When a neutral Pd vacancy (next to 4 Se and 2 Sn) in Pd2SnSe3 (P-3) (36-atom cell, from the pure elements) is calculated with PBEsol, the formation energy is 1.05 eV. We ran r2SCAN+D3(BJ) on a neutral Te vacancy (site 3 of 3) in In₈Te₃Se₄S (P3m1) (48-atom simulation cell, with respect to the elemental phases) and found that its formation energy is 1.83 eV. We ran HSE06 on a neutral Hg vacancy (site 1 of 4) in CdHg₂Te₃ (P3m1) (36-atom simulation cell, with respect to the elemental phases) (remark: doubtful: it includes the strain energy of another functional's geometry) and found that its formation energy is 2.44 eV. We ran r²SCAN on a neutral Sr vacancy (site 1 of 2) in Sr₃Fe₂GaO₉ (P3̄m1) (45-atom simulation cell, with respect to the elemental phases) and found that its formation energy is 9.38 eV. We ran SevenNet-l3i5 (machine-learned potential) on a neutral Ni vacancy (next to 11 Ni and 1 Sb) in Ni₈Sb (I4/mmm) (nickel-rich, 27 atoms/cell) and found that its formation energy is 1.29 eV. We ran LDA on a neutral Ni vacancy (5-fold site) in Y₂Ni₃ZnGa₄ (P4̄m2) (30-atom simulation cell, with respect to the elemental phases) (remark: doubtful: it includes the strain energy of another functional's geometry) and found that its formation energy is 1.19 eV. We ran r²SCAN on neutral Mg on the Ru site in Mg₂RuH₆ (Fm3̄m) (72-atom simulation cell, with respect to the elemental phases) (remark: doubtful: it includes the strain energy of another functional's geometry) and found that its formation energy is 3.84 eV. When a neutral S vacancy in ordered LaTe₀.₇₅S₀.₂₅ (R3̄m) (32-atom simulation cell, with respect to the elemental phases) is calculated with PET-MAD-S 1.6 (machine-learned potential), the formation energy is 5.24 eV. When a neutral Ru-on-Ni antisite in Y2RuNiGa4 (Amm2) (32-atom cell, from the pure elements) is calculated with r²SCAN, the formation energy is 0.45 eV. When a neutral Mo vacancy in WMoCuAl₅ (P4/mmm) (32-atom simulation cell, with respect to the elemental phases) is calculated with MACE-MPA-0 (machine-learned potential), the formation energy is 1.31 eV. We ran r²SCAN on neutral Ru on the Zr site (14-fold site) in Zr₆RuTe₂ (P31m) (27-atom simulation cell, with respect to the elemental phases) and found that its formation energy is 1.60 eV. We ran BEEF-vdW on a neutral Ba vacancy in BaCoF₆ (R3̄m) (32-atom simulation cell, with respect to the elemental phases) (remark: doubtful: it includes the strain energy of another functional's geometry) and found that its formation energy is 12.58 eV. We ran MACE-MPA-0 (machine-learned potential) on neutral Cs on the Rb site in CsRbTl₂I₄ (P2/m) (32-atom simulation cell, with respect to the elemental phases) and found that its formation energy is -0.10 eV. We ran HSE06 on the neutral O interstitial in Sc₄InAlN₆ (P2/m) (24-atom simulation cell, with respect to the elemental phases) (remark: doubtful: it includes the strain energy of another functional's geometry) and found that its formation energy is 0.35 eV. We ran PBEsol on a neutral Mg vacancy in MgVRuCo (F4̄3m) (32-atom simulation cell, with respect to the elemental phases) and found that its formation energy is 2.08 eV. When a neutral Se vacancy (site 1 of 2) in InGa₃Te₂Se₂ (R3m) (32-atom simulation cell, with respect to the elemental phases) is calculated with r2SCAN+D3(BJ), the formation energy is 2.84 eV. When neutral vanadium on the Ta site (site 2 of 3) in VTaC₂ (P4mm) (48-atom simulation cell, with respect to the elemental phases) is calculated with HSE06 (remark: doubtful: it includes the strain energy of another functional's geometry), the formation energy is 0.40 eV. We ran PBEsol on a neutral As vacancy (site 2 of 2) in La₈As₄PSe₃ (R3̄m) (32-atom simulation cell, with respect to the elemental phases) and found that its formation energy is 3.96 eV. When a neutral Bi vacancy (site 3 of 4) in Ge₂Bi₂Te₅ (P1) (36-atom simulation cell, with respect to the elemental phases) is calculated with optB88-vdW (remark: doubtful: it includes the strain energy of another functional's geometry), the formation energy is 0.81 eV. When a neutral Rh vacancy (site 3 of 3) in Y4Rh3Pt (P4/mmm) (32-atom cell, from the pure elements) is calculated with PBEsol, the formation energy is 1.44 eV. When the neutral H interstitial in KScSe₂ (R3̄m) (28-atom simulation cell, with respect to the elemental phases) is calculated with r²SCAN, the formation energy is 1.91 eV. We ran LDA on a neutral Ga vacancy (site 6 of 6) in ordered In₀.₂₅Ga₀.₇₅Sb (R3m) (48-atom simulation cell, with respect to the elemental phases) (remark: doubtful: it includes the strain energy of another functional's geometry) and found that its formation energy is 1.98 eV. We ran SevenNet-l3i5 (machine-learned potential) on neutral Fe on the Al site in FeAl (Imma) (iron-rich, 36 atoms/cell) and found that its formation energy is -0.25 eV. When the neutral N interstitial in Hf₂AgZn₂ (P4/mbm) (30-atom simulation cell, with respect to the elemental phases) is calculated with r²SCAN (remark: doubtful), the formation energy is -2.03 eV.